First-principles data

## amorphous TiO2, reaction Ti-O + H2O → Ti-OH + H-O of one molecule with one Ti-O bond, at one 1.88 Å bond picked for a low transition state, with the attacked Ti bonded to 5 O, and the leaving O to 3 Ti at angles of 101° and 127° to the bond, before the molecule comes
r2SCAN+rVV10 results
remark: a learned potential made the glass
Bader charge on Ti at the site of attack: 2.29 e
partial charge (Bader) on the leaving O: -1.16 e

## wurtzite Ga0.75Sc0.25N with compensating vacancies on 4.17% of the cation sites and compensating vacancies on 4.17% of the N sites, stress-free, one quasi-random Ga34Sc12N46 cell, uniform polarization reversal through the layered hexagonal structure
GGA-PBEsol results
remark: the same calculation in r2SCAN+rVV10 missed its lab check; includes an atom's hop to another site; real films switch at far lower fields
intrinsic coercive field from the maximum slope of the switching path, forward: 29.4 MV/cm
intrinsic switching field from the maximum slope of the energy path, backward: 29.4 MV/cm

## an O vacancy in a stack of amorphous HfO2 between Ti3AlC(001) electrodes, 7.0 Å from the electrode's outer plane at interface 1, in the amorphous HfO2, at a site bonded to 4 Hf, 7.2×10¹³ per cm²
LAK results
remark: one site in one model; not checked against measurements
E_f at the electrode's EF (O2 molecule reference): 6.39 eV
E_scav(O), this site → interstitial in the electrode interior (negative = exothermic): 2.33 eV
oxygen scavenging energy of this site, with the O filling an existing C vacancy of the electrode (negative = favorable): 0.93 eV
energy cost of taking O from this site to the nearer interface (negative = energy gain): 1.68 eV

## Si DB with three Si nearest neighbours near the interface of Si(001)/SiO2/ZrO2, 0.6 Å deep in Si, interface 1, top SiO2/Si(001) interface
HSE06 results
remark: one site in one model; this method failed its lab check
(+1/0) charge transition level above the Si VBM: 0.00 eV
Ec − E(+1/0), Si: 1.13 eV
Et − Ev (+1/0), a-SiO2: 3.96 eV
E_CBM(a-SiO2) − ε(+1/0): 3.51 eV
Et − Ev (+1/0), a-ZrO2: 3.09 eV
E_CBM(a-ZrO2) − ε(+1/0): 1.97 eV

## reaction C2H2* + O* → CHC* + OH* on the Ir(111) surface
harmonic transition-state theory on RPBE//rev-vdW-DF2 results
log10 of the forward rate coefficient in s⁻¹ per surface site at 200 °C, for unit coverages of the reactants: -3.9
log10 of the forward rate coefficient in s⁻¹ per surface site at 300 °C, for unit coverages of the reactants: -0.9
log10 of the forward rate coefficient in s⁻¹ per surface site at 400 °C, for unit coverages of the reactants: 1.3
log10 of the reverse rate coefficient in s⁻¹ per surface site at 300 °C, for unit coverages of the reacting species: 5.4

## 3C-SiC (F-43m) with P on 1.56% of the Si sites (7.6×10²⁰ cm⁻³), periodic array of neutral dopants, at the undoped r2SCAN lattice, no spin-orbit coupling
r²SCAN results
remark: not checked against measurements
n/ND: 1

## MoOCl4* dissociation to MoCl4* + O* on C2H5/Mo(110) with 3.6 C2H5 species/nm², lateral cell area: 1.12 nm²
harmonic transition-state theory on RPBE//rev-vdW-DF2 results
remark: the layer rearranges into a higher form than its reference, and a lower one may exist; an adsorbed state may be short-lived; it may split as it lands; the barrier may be too high, as the path starts above the reactants' lowest state; may be too fast, as any rise to the separated fragments isn't counted
log10 k_fwd (s⁻¹) at 200 °C: 7.3
log10 k_fwd (s⁻¹) at 300 °C: 8.2
log10 k_fwd (s⁻¹) at 400 °C: 8.9

## Ge–Si bond-breaking step for Ge(OSiH3)(SiH3)2-SiH3 + OH⁻ in aqueous solution (cluster model of the SiGe underlying the native oxide), extra explicit waters: 3, etchant: 1 M, mechanism: associative
ωB97M-V/C-PCM//B3LYP-D4 results
remark: this method missed its lab check; rough, as its top isn't a saddle; ωB97M-V's barriers for Ge and SiGe are far above those from measured etch rates
activation free energy at 25 °C (largest rise from the reactants or any earlier minimum): 97.0 kJ/mol
log10(k_Eyring/s⁻¹) per bond at 25 °C with 1 mol/L etchant: -4.2

## SiO2 on Si(001) (model 4), Si dangling bond (backed by three Si, a model of the Pb1 centre) near the interface, 0.8 Å into the Si from interface 2
HISS results
remark: one site in one model; the same calculation in HSE06 failed its lab check
U_eff = E(q+1) + E(q−1) − 2E(q) at q = 0: 1.35 eV

## a-HfO2 (6.7 OH/nm²), reaction [C6H5S]* + HfCl4 → Cl* + [C6H5S]HfCl3 at a full inhibitor layer of benzenethiol (bound by PhSH + OH* → C6H5S* + H2O; 4.2 per nm²), less one molecule per cell,, 10 Pa gas pressure, 1.19 nm² cell
transition-state theory on rev-vdW-DF2//r2SCAN+rVV10 results
remark: not checked against measurements; from a constrained structure, not a true saddle; one patch of a glass that a learned potential made; the products lie above the transition state; with estimated vibrations
Arrhenius activation energy of the reaction from the adsorbed state at 250 °C: 0.44 eV
log k (base 10, k in s⁻¹) for the surface reaction from the adsorbed state at 250 °C: 8.9
log10 of the reactive sticking probability at 250 °C: -1.3

## (2×2)-O_hcp/Ru(0001) at θ_O = 0.25, Ti atom (bonded to 4 N, and to O of the surface) of intact adsorbed Ti(NMe2)4, surface coverage 0.99 nm⁻²
r2SCAN on r2SCAN+rVV10 geometries results
Bader charge on Ti in the ground state: 2.07 e
net Bader charge of the core-ionized titanium atom, core-hole charge included: 1.72 e
Bader electrons gained by the adsorbate upon core-hole creation (overestimates the charge transfer): 1.03

## bare, distorted (100) surface of cubic TaN, In atom (in CH3In; bonded to C, and to Ta of the surface) of reacted InMe3 (split into CH3In (on Ta) and 2 × CH3 (on Ta)), surface coverage 0.65 nm⁻²
r2SCAN on r2SCAN+rVV10 geometries results
remark: the thin slab distorts; the surface is metastable, as it has a lower form; other products may be lower
Bader charge on In in the ground state: 0.65 e
net Bader charge of the core-ionized indium atom, core-hole charge included: 0.62 e
Bader electrons gained by the adsorbate upon core-hole creation (overestimates the charge transfer): 1.00

## silicon dangling bond with three carbon back bonds near the interface between SiO2 and the polar surfaces of 4H-SiC, 0.8 Å into the 4H-SiC from its (0001) silicon-face interface with SiO2 (interface 1)
r²SCAN results
remark: one site in one model; the same calculation in HSE06 failed its lab check
position of the +1/0 charge transition level relative to the valence-band maximum of 4H-SiC: 1.26 eV

## Os (No. 194), unsupported 4.97-nm-thick nanosheet with (0001) faces, made, 23 monolayers
PBEsol on rescaled r2SCAN geometries results
remark: not checked against measurements
excess energy with respect to bulk at 0 K: 0.118 eV per atom
(E − E_bulk)/A at 0 K (A the nominal surface area): 3.38 J m⁻²

## cleavage of hydrogen from surface-bound CH3CH, with CH2CH and H both staying adsorbed, on RuAl(100) terminated by aluminum
optB88-vdW//rev-vdW-DF2 results
remark: the same calculation in rev-vdW-DF2 missed its lab check
transition-state energy relative to the adsorbed reactant: 0.87 eV

## beta-Si3N4 (P63/m), C on N's site next to C on Si's site, charge -3, on the N site with 3 Si at 1.73 to 1.74 Å
r²SCAN results
remark: such values missed their lab check
N 1s EB(defective) − EB(pristine) in the initial-state picture for an atom 3.5 Å from the defect centre: -1.13 eV
N 1s EB(defective) − EB(pristine) in the initial-state picture for an atom 3.7 Å from the defect centre: -1.08 eV
N 1s EB(defective) − EB(pristine) in the initial-state picture for an atom 4.4 Å from the defect centre: -2.14 eV

## clean CoSi2(111) surface with Si–Co–Si trilayer termination, Xe atom (no bond to the surface) of reacted XeF2 (split into Xe (with no bond to the surface) and 2 × F (on Si)), surface coverage 0.91 nm⁻²
r2SCAN on r2SCAN+rVV10 geometries results
remark: other products may be lower
Bader charge on Xe in the ground state: 0.02 e
net Bader charge of the core-ionized xenon atom, core-hole charge included: 0.91 e
Bader electrons gained by the adsorbate upon core-hole creation (overestimates the charge transfer): 0.18

## vitreous SiO2, reaction Si-O + NH3 → Si-NH2 + H-O of one molecule with one Si-O bond, for one representative 1.61 Å Si–O bond, attacked Si coordinated by 4 O, leaving O by 2 Si, Si–O–Si angle 158°
PBE0-D3(BJ) on r2SCAN+rVV10 geometries results
remark: the same calculation in r2SCAN+rVV10 missed its lab check on reaction energies; a learned potential made the glass
reaction energy relative to the gas-phase molecule and the pristine glass (negative = exothermic): 0.96 eV

## bare TiN(100) slab, reaction GaCl3 → GaCl2* + Cl*, 10 Pa gas pressure, 1.16 nm² cell
transition-state theory on rev-vdW-DF2//r2SCAN+rVV10 results
remark: this method missed its lab check on sticking probabilities; a higher saddle may lie on the way; other bonds change too; the saddle may be that of another motion
log10 kr (reverse reaction, kr in s⁻¹) at 250 °C: 7.6

## reaction Co(tmeda)(CH3)Cl* → Co(tmeda)Cl* + CH3* on Al/Co-terminated CoAl(110), tmeda: tetramethylethylenediamine
rev-vdW-DF2 results
remark: this method puts whole depositions too far uphill
reaction energy E_rxn, non-interacting separate adsorbates: -0.77 eV

## amorphous Si40C44H60 (SiC:H, [H] = 42 at.%), reaction Si-CH3 + NH3 → Si-NH2 + CH4 of one molecule with one Si-CH3 bond, lowest value found among bonds of this type
PBE0-D3(BJ) on r2SCAN+rVV10 geometries results
remark: the same calculation in r2SCAN+rVV10 missed its lab check on reaction energies; the glass is a bond-switching model
energy of reaction (referenced to the free gas and pristine glass, with the byproduct desorbed to the gas phase, negative when favorable): -0.75 eV

## bimolecular gas-phase addition step N2H4 + MoO2Cl2 → MoO(NH2NH)(OH)Cl2
ωB97X-D3(BJ) results
S(TS) − S(separated reactants) at 298 K and 1 bar on the singlet spin surface: -180.0 J/(mol K)
ΔZPE‡ (singlet, relative to separated reactants): -4.3 kJ/mol

## cyclo[CH(CH2CH3)CH2CH2CH2CH2]/IrSi(011), Si-terminated (axes b < a < c)
rev-vdW-DF2 results
remark: this method missed its lab check
chemisorption or physisorption energy (negative if bound): -0.67 eV
formation energy (reference species: CH4(g), H2(g)): 3.96 eV

## free pair of neutral selenium and lanthanum atoms, lowest potential curve found, separated-atom asymptote set to zero
scalar-relativistic CCSD(T) results
remark: not checked against measurements; less sure, as one determinant describes the pair poorly
interaction energy ΔE_int at 0.7 Å: 922.0 eV
interaction energy ΔE_int at 1.5 Å: 31.90 eV